CaRhAs [P2_13, no. 198], at 6 GPa | PBEsol+DMFT | largest lasting moment of a d shell in the paramagnet: 0.025 μB | largest instantaneous moment of a d shell: 1.088 μB | mass enhancement of the quasiparticles: 1.051
Zr4PbC2Se [P-6m2, no. 187] | r2SCAN | calculated band gap: 0.00 eV
MoS2 [P-6m2, no. 187], -1.5% biaxial strain in the (0001) plane | PBEsol+DMFT | largest lasting moment of a d shell in the paramagnet: 0.000 μB | largest instantaneous moment of a d shell: 1.716 μB
SrMg2Sb2O8 [P-3, no. 147] | HSE06 | calculated band gap: 4.18 eV